Calculated properties

Task: estimate the DFT-r2SCAN result for Ga5In2N4As3 in Cm.
Answer: lowest Γ-point phonon frequency excluding acoustic modes (imaginary reported as negative) 57.02 1/cm

Q: What does HISS+SOC give for W4STe7 in P3m1 (remark: doubtful: the gap is so narrow that the bands may be crossed or inverted)?
A: The calculated Eg^dir is 0.063 eV.

Q: What does r²SCAN+SOC give for Cd2Pb4Se5Te in P-3m1 (+1.5% (0001) biaxial strain)?
A: The average volume per atom is 28.4 Å3/atom.

Task: estimate the rev-vdW-DF2 result for GaInS2 in R3m (-3% (0001) biaxial strain).
Answer: average volume per atom 23.2 Å3/atom

Q: What does DFT-r2SCAN give for Al2Ga3P2Sb3 in R3m (+0.5% (0001) biaxial strain)?
A: The lowest Γ-point phonon frequency excluding acoustic modes (imaginary reported as negative) is 38.23 1/cm.

Q: What does DFT-HSE06 give for RhLa2 in R-3m ((0001) in-plane biaxial strain of -2.4%, no out-of-plane cell relaxation) (remark: without LO-TO splitting)?
A: The highest-frequency Γ mode without LO–TO splitting is 133 1/cm.

Task: estimate the rev-vdW-DF2 result for Ti2TaNbGe4As4 in I4mm.
Answer: formation enthalpy -0.46 eV/atom

Task: estimate the B1WC result for BeNa2SnS4 in I-4.
Answer: calculated Eg^dir 3.417 eV

Q: What does DFT-HSE06 give for Cd2AgSc in Fm-3m (+0.8% (111) biaxial strain)?
A: The average volume per atom is 20.3 Å3/atom.

Task: estimate the TM result for Zr4N3O in Cmmm.
Answer: formation enthalpy -2.07 eV/atom

Q: What does PBEsol+DMFT give for ZnMnGe in I4/mmm?
A: The largest paramagnetic-state d-shell local moment at long times is 2.409 μ_B and the maximum equal-time d-shell moment is 2.857 μ_B.

Task: estimate the DFT-HSE06 result for ZrSn3S7Se in R3m (on the lattice of TiSn3S7Se).
Answer: calculated energy band gap 1.35 eV

Task: estimate the N12-SX result for ZnCd4MgTe6 in P3m1.
Answer: calculated Eg^dir 1.706 eV

Q: What does PBEsol+SOC give for NiCu2SiO4 in P2/m?
A: The electron effective mass is 1.70 m₀.

Task: estimate the DFT-HSE06 result for Al3GaBAs5 in R3m.
Answer: calculated energy band gap 0.97 eV

Q: What does DFT-HSE06 give for AlGaAu2Zr2 in P-6m2?
A: The calculated energy band gap is 0.00 eV.

Task: estimate the DFT-PBEsol result for Al3GaAs3Sb in Cm (-1.5% (100) biaxial strain).
Answer: E_strained − E_unstrained 5.146 meV atom⁻¹ and average in-plane stress (σxx + σyy)/2 (tensile > 0) -2.316 GPa

Q: What does DFT-PBEsol give for Ca2GeSe4 in Ama2?
A: The Voigt–Reuss–Hill shear modulus is 16.18 GPa, the Young's modulus (Voigt–Reuss–Hill average) is 42.08 GPa, the Poisson's ratio (Voigt–Reuss–Hill average) is 0.300, the longitudinal sound speed in the polycrystalline material is 3.608 km/s and the aggregate shear-wave velocity VS is 1.929 km/s.

Task: estimate the rMS-RPBEl result for Pb3SnC2Ge2 in Pmm2 (-1.6% (001) biaxial strain).
Answer: density of states N(E) averaged over approximately EF ± 0.2 eV 0.273 states/eV per atom

Q: What does DFT-PBEsol give for BaCd2O3 in P-3m1?
A: The Voigt–Reuss–Hill shear modulus is 32.73 GPa, the Young's modulus (Voigt–Reuss–Hill average) is 89.55 GPa, the c11 is 158.1 GPa, the c12 is 101.8 GPa and the c13 is 84.29 GPa.

Q: What does OFR2 give for La2Pd2PBiO2 in P4mm (pressure: 2.5 GPa)?
A: The density of states N(E) averaged over approximately EF ± 0.2 eV is 0.476 states/eV per atom.

Q: What does LDA+SOC give for In3Al3Ru4Mn2 in I4/mmm?
A: The density of states N(E) averaged over approximately EF ± 0.4 eV is 0.666 states/eV per atom, the highest spin magnetic moment among all atomic sites is 2.912 μ_B and the maximum on-site orbital magnetic moment (absolute value) is 0.041 μ_B.

Task: estimate the SevenNet-0 (machine-learned potential) result for Sc2SrSnO6 in R3.
Answer: average volume per atom 13.3 Å3/atom

Q: What does DFT-r2SCAN give for GeSiC2 in R3m?
A: The calculated energy band gap is 1.74 eV.

Q: What does PET-OMAD-S (machine-learned potential) give for Mg2SiO4 in P-3m1 ((0001) in-plane biaxial strain of +3%, no out-of-plane cell relaxation)?
A: The E_strained − E_unstrained is 13.98 meV atom⁻¹ and the average in-plane stress (σxx + σyy)/2 (tensile > 0) is 6.625 GPa.

Q: What does DFT (LDA) give for Bi2Ru2ZrHf in P-4m2 (remark: doubtful: it includes the strain energy of another functional's geometry)?
A: The formation enthalpy is -0.20 eV/atom.

Q: What does MS-PBEl give for SC16 GaAs (remark: doubtful: it includes the strain energy of another functional's geometry)?
A: The formation enthalpy is -0.20 eV/atom.
Experiment gives GaAs (F-43m) a formation enthalpy of -71 kJ/mol (298 K).

Task: estimate the DFT-r2SCAN result for Ga3BN2As2 in Cm.
Answer: calculated energy band gap 0.00 eV

Q: What does PET-OMat-S (machine-learned potential) give for Ag2SrSiTe4 in I222?
A: The B0 is 25 GPa.

Q: What does DFT-PBEsol give for GaCuLa in Imm2?
A: The room-temperature resistivity is 64.5 μΩ·cm.

Task: estimate the PET-OMat-S (machine-learned potential) result for NbTiSc2Ge2 in P-4m2.
Answer: B0 99 GPa

Task: estimate the DFT-PBEsol result for In2ZnCo6Sc3 in C2/m.
Answer: lowest Γ-point phonon frequency excluding acoustic modes (imaginary reported as negative) 75.88 1/cm